formula  space group  case  functional  remark  result
Zn3Zr12Hf  P4/mmm  neutral Zr-on-Zn antisite (site 1 of 2), simulation box of 32 atoms  GGA-PBEsol  -  D(E) averaged from about 0.4 eV below to about 0.4 eV above EF 1.129 states/eV per atom
NbO  Pm-3m  Li-for-Nb substitution, Li doping level: 8.33%  MN12-L  -  D(E) averaged from about 0.4 eV below to about 0.4 eV above EF 0.328 states/eV per atom
AlZn2Pt  P63/mmc  -  HISS  -  D(E) averaged from about 0.4 eV below to about 0.4 eV above EF 0.187 states/eV per atom
Lu4B3C4  P2/m  neutral Lu vacancy (11-fold site), simulation box of 44 atoms  HSE  -  D(E) averaged from about 0.4 eV below to about 0.4 eV above EF 0.152 states/eV per atom
Ti3TaRu2  P4/mmm  Mo substituting for Ta, 1 in 4  GGA-PBEsol  -  D(E) averaged from about 0.4 eV below to about 0.4 eV above EF 0.664 states/eV per atom
YRu6P4  P-6m2  neutral P vacancy (9-fold site), 33-atom cell  r²SCAN  -  D(E) averaged from about 0.4 eV below to about 0.4 eV above EF 0.667 states/eV per atom
YLaSbTe  R3m  Mn-for-Sb substitution, sublattice concentration 1/7  GGA-PBEsol  -  D(E) averaged from about 0.4 eV below to about 0.4 eV above EF 0.443 states/eV per atom
Hf4C2AsS  P-6m2  Si substituting for As, 1 in 4  HSE  -  D(E) averaged from about 0.4 eV below to about 0.4 eV above EF 0.274 states/eV per atom
HfNi3Ge2  P63/mmc  neutral Ge-on-Ni antisite (11-fold site), 36-atom cell  r²SCAN  -  D(E) averaged from about 0.4 eV below to about 0.4 eV above EF 0.475 states/eV per atom
Ba3SnN  P63/mmc  neutral N vacancy, 30-atom cell  r²SCAN+rVV10  -  D(E) averaged from about 0.4 eV below to about 0.4 eV above EF 0.710 states/eV per atom
MgZn2-type Re2Sc  -  -  GGA-PBEsol  -  D(E) averaged from about 0.4 eV below to about 0.4 eV above EF 0.709 states/eV per atom
CoV3Hf2  R-3m  neutral B interstitial, simulation box of 24 atoms  r²SCAN+rVV10+SOC  -  D(E) averaged from about 0.4 eV below to about 0.4 eV above EF 0.886 states/eV per atom
Td-WTe2  -  -  r²SCAN+rVV10  -  D(E) averaged from about 0.4 eV below to about 0.4 eV above EF 0.225 states/eV per atom
Ca8As5P  I-4  neutral Ca vacancy (site 2 of 2), simulation box of 28 atoms  WC  -  D(E) averaged from about 0.4 eV below to about 0.4 eV above EF 0.226 states/eV per atom
PtCoIr  I4mm  Au-for-Ir substitution, sublattice concentration 1/18  SOGGA  -  D(E) averaged from about 0.4 eV below to about 0.4 eV above EF 1.261 states/eV per atom; DOS spin polarization near EF -2.07 %; largest single-site spin moment (m_max) 1.735 Bohr magnetons
CuSrSb  P63/mmc  -  r²SCAN  -  D(E) averaged from about 0.4 eV below to about 0.4 eV above EF 0.185 states/eV per atom
AgRhMg6  C2/m  -  GGA-PBEsol  -  D(E) averaged from about 0.4 eV below to about 0.4 eV above EF 0.341 states/eV per atom
AlV2ScO6  R3  Ge-for-Al substitution, sublattice concentration 1/4  r²SCAN  doubtful: the average over energy may be far from the value at the Fermi level itself, and can even change the other way  D(E) averaged from about 0.4 eV below to about 0.4 eV above EF 0.243 states/eV per atom
HfTaAl4  F-43m  -  WC  -  D(E) averaged from about 0.4 eV below to about 0.4 eV above EF 0.461 states/eV per atom
Ca5AuSi2  Fmmm  Na substituting for Ca (site 2 of 3), 1 in 20  r²SCAN  -  D(E) averaged from about 0.4 eV below to about 0.4 eV above EF 0.535 states/eV per atom
Ta5Sb  P2/m  -  HSE  -  D(E) averaged from about 0.4 eV below to about 0.4 eV above EF 0.495 states/eV per atom
Sn3TaS6Se2  -  neutral S vacancy (site 6 of 6) in a sheet, simulation box of 36 atoms  HSE  -  D(E) averaged from about 0.4 eV below to about 0.4 eV above EF 0.151 states/eV per atom
AlMn4C2As  P-6m2  Zn-for-As substitution, sublattice concentration 1/4  HSE  -  D(E) averaged from about 0.4 eV below to about 0.4 eV above EF 0.315 states/eV per atom; DOS spin polarization near EF 4.15 %; largest single-site spin moment (m_max) 3.478 Bohr magnetons
Nb2Ta3TiC3  P3m1  -  r²SCAN  -  D(E) averaged from about 0.4 eV below to about 0.4 eV above EF 0.457 states/eV per atom
A15 AlMo3  Pm-3n  -  LDA  -  D(E) averaged from about 0.4 eV below to about 0.4 eV above EF 0.437 states/eV per atom
Al3Cu3Ti2  Pmmm  Sn-for-Al substitution (site 2 of 3), sublattice concentration 1/12  HSE  -  D(E) averaged from about 0.4 eV below to about 0.4 eV above EF 0.512 states/eV per atom
AuV2  Fmmm  -  TM  -  D(E) averaged from about 0.4 eV below to about 0.4 eV above EF 0.872 states/eV per atom
AlIrLu  P-62m  -  r²SCAN+SOC  -  D(E) averaged from about 0.4 eV below to about 0.4 eV above EF 0.575 states/eV per atom
PtCu3  Pm-3m  Na substituting for Pt, 25% Na  SCAN  -  D(E) averaged from about 0.4 eV below to about 0.4 eV above EF 0.340 states/eV per atom
CoNb2TiHf3Sb2  Amm2  -  r²SCAN+rVV10  -  D(E) averaged from about 0.4 eV below to about 0.4 eV above EF 0.596 states/eV per atom; alloy formation enthalpy from the P-62m parent compounds Hf3Ti3CoSb2 and Hf3Nb3CoSb2 -2.956 meV/atom
HfTaN2  P-3m1  Zr substituting for Hf, 1 in 9  r²SCAN  -  D(E) averaged from about 0.4 eV below to about 0.4 eV above EF 0.405 states/eV per atom
Sr2FeMoO6  I4/m  V substituting for Mo, 1 in 4  r²SCAN  -  D(E) averaged from about 0.4 eV below to about 0.4 eV above EF 0.164 states/eV per atom; DOS spin polarization near EF -99.08 %; net magnetic moment of the simulation cell (spin only) 17 Bohr magnetons; largest single-site spin moment (m_max) 3.892 Bohr magnetons